freestanding (001)-oriented Hf0.5Zr0.5O2 thin film 6 cation layers thick, cut from the ferroelectric orthorhombic Pca2_1 phase, polar axis c, Hf and Zr in alternate planes, 1×2 cell, with 2 × (OH⁻ added on the positive face and H⁺ added on the negative face), doped with 1 La for Hf and 1 interstitial H per 53 Å² cell, dopants in the middle layers | one-shot HSE06 on r²SCAN+rVV10 orbitals and geometries (remark: not checked against measurements; includes a lasting rearrangement of the host) | doping reaction energy (reactants: H2O and hexagonal La2O3, by-product: monoclinic HfO2): 0.135 eV per La
substrate-free HfO2 film 6 cation layers thick, cut parallel to the (101) plane of the tetragonal P42/nmc crystal, indexed on a 3.6 × 3.6 × 5.2 Å cell, bare, doped with 1 La for Hf and 1 F for O per 45 Å² cell, dopants in the outermost cation layer | one-shot HSE06 on r²SCAN+rVV10 orbitals and geometries (remark: not checked against measurements; the doped film is only metastable) | solution energy (taking up hexagonal La2O3 and HF and giving off monoclinic HfO2 and H2O): -2.865 eV per La
unsupported 6-cation-layer ZrO2 (-111) slab cleaved from the monoclinic P21/c phase, no surface passivation, La incorporated on Zr sites of the uppermost cation layer, 2 per 44 Å² cell along with 1 oxygen vacancy | r²SCAN on r²SCAN+rVV10 geometries (remark: not checked against measurements) | energy of solution of lanthanum from hexagonal La2O3, forming monoclinic ZrO2: -0.475 eV per La | change in vacuum-level discontinuity on dopant incorporation (surface near the dopants minus remote surface): -1.51 eV